Relaxed structures from a DFT study of SnO (P4/nmm); litharge structure, in tension along [001]

They can include metastable forms, forms that only their symmetry keeps from distorting, and reference structures, such as a clean host or a free molecule. Many lattices were held, and may come from another functional.

The crystal (SnO), relaxed in r2SCAN+rVV10 with its tensile strain held at 1% and its other strains free:
{"group": "P4/nmm", "origin": 2, "cell": {"a": 3.797, "c": 4.824}, "sites": [["O", "2a", 0.25, 0.75, 0], ["Sn", "2c", 0.25, 0.25, 0.7615]]}

The crystal (SnO), relaxed in r2SCAN+rVV10 with its tensile strain held at 2.5% and its other strains free:
{"group": "P4/nmm", "origin": 2, "cell": {"a": 3.793, "c": 4.895}, "sites": [["O", "2a", 0.25, 0.75, 0], ["Sn", "2c", 0.25, 0.25, 0.2358]]}

The crystal (SnO), relaxed in r2SCAN+rVV10 with its tensile strain held at 5% and its other strains free:
{"group": "P4/nmm", "origin": 2, "cell": {"a": 3.788, "c": 5.015}, "sites": [["O", "2a", 0.25, 0.75, 0], ["Sn", "2c", 0.25, 0.25, 0.7688]]}

The crystal (SnO), relaxed in r2SCAN+rVV10 with its tensile strain held at 7.5% and its other strains free:
{"group": "P4/nmm", "origin": 2, "cell": {"a": 3.783, "c": 5.134}, "sites": [["O", "2a", 0.25, 0.75, 0], ["Sn", "2c", 0.25, 0.25, 0.7734]]}

The crystal (SnO), relaxed in r2SCAN+rVV10 with its tensile strain held at 6.25% and its other strains free:
{"group": "P4/nmm", "origin": 2, "cell": {"a": 3.785, "c": 5.074}, "sites": [["O", "2a", 0.25, 0.75, 0], ["Sn", "2c", 0.25, 0.25, 0.7711]]}

The crystal (SnO), relaxed in r2SCAN+rVV10 with its tensile strain held at 5.63% and its other strains free:
{"group": "P4/nmm", "origin": 2, "cell": {"a": 3.787, "c": 5.045}, "sites": [["O", "2a", 0.25, 0.75, 0], ["Sn", "2c", 0.25, 0.25, 0.77]]}

The crystal (SnO), relaxed in r2SCAN+rVV10 with its tensile strain held at 10% and its other strains free:
{"group": "P4/nmm", "origin": 2, "cell": {"a": 3.779, "c": 5.253}, "sites": [["O", "2a", 0.25, 0.75, 0], ["Sn", "2c", 0.25, 0.25, 0.2222]]}

The crystal (SnO), relaxed in r2SCAN+rVV10 with its tensile strain held at 12.5% and its other strains free:
{"group": "P4/nmm", "origin": 2, "cell": {"a": 3.775, "c": 5.373}, "sites": [["O", "2a", 0.25, 0.75, 0], ["Sn", "2c", 0.25, 0.25, 0.7822]]}

The crystal (SnO), relaxed in r2SCAN+rVV10 with its tensile strain held at 11.25% and its other strains free:
{"group": "P4/nmm", "origin": 2, "cell": {"a": 3.777, "c": 5.313}, "sites": [["O", "2a", 0.25, 0.75, 0], ["Sn", "2c", 0.25, 0.25, 0.22]]}

The crystal (SnO), relaxed in r2SCAN+rVV10 with its tensile strain held at 10.63% and its other strains free:
{"group": "P4/nmm", "origin": 2, "cell": {"a": 3.778, "c": 5.283}, "sites": [["O", "2a", 0.25, 0.75, 0], ["Sn", "2c", 0.25, 0.25, 0.7789]]}

The crystal (SnO), relaxed in r2SCAN+rVV10 with its tensile strain held at 11.87% and its other strains free:
{"group": "P4/nmm", "origin": 2, "cell": {"a": 3.776, "c": 5.343}, "sites": [["O", "2a", 0.25, 0.75, 0], ["Sn", "2c", 0.25, 0.25, 0.7811]]}

The crystal (SnO), relaxed in r2SCAN+rVV10 with its tensile strain held at 15% and its other strains free:
{"group": "P4/nmm", "origin": 2, "cell": {"a": 3.771, "c": 5.492}, "sites": [["O", "2a", 0.25, 0.75, 0], ["Sn", "2c", 0.25, 0.25, 0.7865]]}

The crystal (SnO), relaxed in r2SCAN+rVV10 with its tensile strain held at 13.13% and its other strains free:
{"group": "P4/nmm", "origin": 2, "cell": {"a": 3.774, "c": 5.403}, "sites": [["O", "2a", 0.25, 0.75, 0], ["Sn", "2c", 0.25, 0.25, 0.2167]]}

The crystal (SnO), relaxed in r2SCAN+rVV10 with its tensile strain held at 17.5% and its other strains free:
{"group": "P4/nmm", "origin": 2, "cell": {"a": 3.768, "c": 5.612}, "sites": [["O", "2a", 0.25, 0.75, 0], ["Sn", "2c", 0.25, 0.25, 0.7906]]}

The crystal (SnO), relaxed in r2SCAN+rVV10 with its tensile strain held at 20% and its other strains free:
{"group": "P4/nmm", "origin": 2, "cell": {"a": 3.765, "c": 5.731}, "sites": [["O", "2a", 0.25, 0.75, 0], ["Sn", "2c", 0.25, 0.25, 0.7946]]}

The crystal (SnO), relaxed in r2SCAN+rVV10 with its tensile strain held at 13.75% and its other strains free:
{"group": "P4/nmm", "origin": 2, "cell": {"a": 3.772, "c": 5.432}, "sites": [["O", "2a", 0.25, 0.75, 0], ["Sn", "2c", 0.25, 0.25, 0.7842]]}

The crystal (SnO), relaxed in rev-vdW-DF2 with its tensile strain held at 1% and its other strains free:
{"group": "P4/nmm", "origin": 2, "cell": {"a": 3.841, "c": 4.919}, "sites": [["O", "2a", 0.25, 0.75, 0], ["Sn", "2c", 0.25, 0.25, 0.2357]]}

The crystal (SnO), relaxed in rev-vdW-DF2 with its tensile strain held at 2.5% and its other strains free:
{"group": "P4/nmm", "origin": 2, "cell": {"a": 3.837, "c": 4.992}, "sites": [["O", "2a", 0.25, 0.75, 0], ["Sn", "2c", 0.25, 0.25, 0.7671]]}

The crystal (SnO), relaxed in rev-vdW-DF2 with its tensile strain held at 5% and its other strains free:
{"group": "P4/nmm", "origin": 2, "cell": {"a": 3.831, "c": 5.114}, "sites": [["O", "2a", 0.25, 0.75, 0], ["Sn", "2c", 0.25, 0.25, 0.2284]]}

The crystal (SnO), relaxed in rev-vdW-DF2 with its tensile strain held at 7.5% and its other strains free:
{"group": "P4/nmm", "origin": 2, "cell": {"a": 3.827, "c": 5.236}, "sites": [["O", "2a", 0.25, 0.75, 0], ["Sn", "2c", 0.25, 0.25, 0.2238]]}

The crystal (SnO), relaxed in rev-vdW-DF2 with its tensile strain held at 10% and its other strains free:
{"group": "P4/nmm", "origin": 2, "cell": {"a": 3.823, "c": 5.358}, "sites": [["O", "2a", 0.25, 0.75, 0], ["Sn", "2c", 0.25, 0.25, 0.2194]]}

The crystal (SnO), relaxed in rev-vdW-DF2 with its tensile strain held at 8.75% and its other strains free:
{"group": "P4/nmm", "origin": 2, "cell": {"a": 3.825, "c": 5.297}, "sites": [["O", "2a", 0.25, 0.75, 0], ["Sn", "2c", 0.25, 0.25, 0.2216]]}

The crystal (SnO), relaxed in rev-vdW-DF2 with its tensile strain held at 8.12% and its other strains free:
{"group": "P4/nmm", "origin": 2, "cell": {"a": 3.826, "c": 5.266}, "sites": [["O", "2a", 0.25, 0.75, 0], ["Sn", "2c", 0.25, 0.25, 0.2227]]}

The crystal (SnO), relaxed in rev-vdW-DF2 with its tensile strain held at 12.5% and its other strains free:
{"group": "P4/nmm", "origin": 2, "cell": {"a": 3.819, "c": 5.479}, "sites": [["O", "2a", 0.25, 0.75, 0], ["Sn", "2c", 0.25, 0.25, 0.215]]}

The crystal (SnO), relaxed in rev-vdW-DF2 with its tensile strain held at 17.5% and its other strains free:
{"group": "P4/nmm", "origin": 2, "cell": {"a": 3.815, "c": 5.723}, "sites": [["O", "2a", 0.25, 0.75, 0], ["Sn", "2c", 0.25, 0.25, 0.2065]]}

The crystal (SnO), relaxed in rev-vdW-DF2 with its tensile strain held at 20% and its other strains free:
{"group": "P4/nmm", "origin": 2, "cell": {"a": 3.812, "c": 5.845}, "sites": [["O", "2a", 0.25, 0.75, 0], ["Sn", "2c", 0.25, 0.25, 0.2025]]}

The crystal (SnO), relaxed in rev-vdW-DF2 with its tensile strain held at 15% and its other strains free:
{"group": "P4/nmm", "origin": 2, "cell": {"a": 3.817, "c": 5.601}, "sites": [["O", "2a", 0.25, 0.75, 0], ["Sn", "2c", 0.25, 0.25, 0.2107]]}

The crystal (SnO), relaxed in optB88-vdW with its tensile strain held at 1% and its other strains free:
{"group": "P4/nmm", "origin": 2, "cell": {"a": 3.854, "c": 4.98}, "sites": [["O", "2a", 0.25, 0.75, 0], ["Sn", "2c", 0.25, 0.25, 0.2331]]}

The crystal (SnO), relaxed in optB88-vdW with its tensile strain held at 2.5% and its other strains free:
{"group": "P4/nmm", "origin": 2, "cell": {"a": 3.85, "c": 5.054}, "sites": [["O", "2a", 0.25, 0.75, 0], ["Sn", "2c", 0.25, 0.25, 0.7697]]}

The crystal (SnO), relaxed in optB88-vdW with its tensile strain held at 5% and its other strains free:
{"group": "P4/nmm", "origin": 2, "cell": {"a": 3.844, "c": 5.177}, "sites": [["O", "2a", 0.25, 0.75, 0], ["Sn", "2c", 0.25, 0.25, 0.2259]]}

The crystal (SnO), relaxed in optB88-vdW with its tensile strain held at 7.5% and its other strains free:
{"group": "P4/nmm", "origin": 2, "cell": {"a": 3.839, "c": 5.301}, "sites": [["O", "2a", 0.25, 0.75, 0], ["Sn", "2c", 0.25, 0.25, 0.7786]]}

The crystal (SnO), relaxed in optB88-vdW with its tensile strain held at 10% and its other strains free:
{"group": "P4/nmm", "origin": 2, "cell": {"a": 3.835, "c": 5.424}, "sites": [["O", "2a", 0.25, 0.75, 0], ["Sn", "2c", 0.25, 0.25, 0.217]]}

The crystal (SnO), relaxed in optB88-vdW with its tensile strain held at 12.5% and its other strains free:
{"group": "P4/nmm", "origin": 2, "cell": {"a": 3.831, "c": 5.547}, "sites": [["O", "2a", 0.25, 0.75, 0], ["Sn", "2c", 0.25, 0.25, 0.2127]]}

The crystal (SnO), relaxed in optB88-vdW with its tensile strain held at 15% and its other strains free:
{"group": "P4/nmm", "origin": 2, "cell": {"a": 3.828, "c": 5.671}, "sites": [["O", "2a", 0.25, 0.75, 0], ["Sn", "2c", 0.25, 0.25, 0.2084]]}

The crystal (SnO), relaxed in optB88-vdW with its tensile strain held at 20% and its other strains free:
{"group": "P4/nmm", "origin": 2, "cell": {"a": 3.822, "c": 5.917}, "sites": [["O", "2a", 0.25, 0.75, 0], ["Sn", "2c", 0.25, 0.25, 0.7996]]}

The crystal (SnO), relaxed in optB88-vdW with its tensile strain held at 22.5% and its other strains free:
{"group": "P4/nmm", "origin": 2, "cell": {"a": 3.82, "c": 6.04}, "sites": [["O", "2a", 0.25, 0.75, 0], ["Sn", "2c", 0.25, 0.25, 0.8036]]}

The crystal (SnO), relaxed in optB88-vdW with its tensile strain held at 17.5% and its other strains free:
{"group": "P4/nmm", "origin": 2, "cell": {"a": 3.825, "c": 5.794}, "sites": [["O", "2a", 0.25, 0.75, 0], ["Sn", "2c", 0.25, 0.25, 0.2043]]}
